Computed values

Task: estimate the PBEsol result for ordered Ta$_{0.8}$Nb$_{0.2}$Mo (P4/mmm, #123).
Answer: formation enthalpy -0.18 eV per atom

Task: estimate the r2SCAN result for a (110)-oriented surface of Ru$_4$FeGa$_5$ (P4/mmm, #123) (8.4-Å-thick slab) (remark: doubtful).
Answer: work function Φ 4.73 eV